Simulation summary

| formula | theory | net dipole moment [D] |
|---|---|---|
| gaseous Ti(CH3CH(CH2)O)(CH3CH(CH3)O)3 | ωB97X-D3(BJ) | 1.94 |